Computed values

Task: estimate the DFT (r2SCAN) result for the silver vanadium iridium oxide Ag<sub>3</sub>VIrO<sub>5</sub> (P1).
Answer: magnetization M 0.04 Bohr magnetons per atom

Task: estimate the DFT (PBE) result for SiC (silicon carbide) (P6<sub>3</sub>/mmc).
Answer: density of states within about 0.2 eV of the Fermi energy 0.102 states/eV per atom

Q: What does DFT (PBEsol) give for the cesium rubidium bromide Cs<sub>2</sub>RbBr<sub>3</sub> (I4/mmm) (using the Cs<sub>2</sub>RbCl<sub>3</sub> cell parameters)?
A: The calculated band-gap energy is 4.68 eV.

Task: estimate the rev-vdW-DF2 result for CrWP<sub>2</sub>Cl<sub>2</sub> (P-6m2).
Answer: ρ<sub>calc</sub> 6.270 g/cc, mean nearest-neighbour (NN) spacing 2.443 angstrom, a-axis length 2.959 angstrom, c-axis length 12.88 angstrom and avg. NN distance at the Cr site (6 neighbors) 2.360 angstrom

Task: estimate the DFT (PBEsol) result for the bismuth antimonide Bi<sub>3</sub>Sb (R3m) (+0.5% biaxial strain parallel to (0001)).
Answer: min. optical phonon freq. at Γ (imag. as negative) 48.87 cm^-1

Q: What does LAK give for WBaP<sub>2</sub>O<sub>8</sub> (C2/m) (remark: doubtful: it includes the strain energy of another functional's geometry)?
A: The E<sub>f</sub> is -2.55 eV per atom.

Task: estimate the bond-order (force field) result for ordered CdSe<sub>0.5</sub>Te<sub>0.5</sub> (R3m) (-2% biaxial strain parallel to (0001)).
Answer: atomic volume 29.9 Å³ per atom

Task: estimate the revTPSS result for ordered Sn<sub>1.5</sub>Ge<sub>0.5</sub>C (P6<sub>3</sub>mc) (-1.5% biaxial strain parallel to (0001)).
Answer: density of states within about 0.4 eV of the Fermi energy 0.283 states/eV per atom, strain energy 4.285 meV per atom and average of the two in-plane principal stresses (tension taken as positive) -1.534 GPa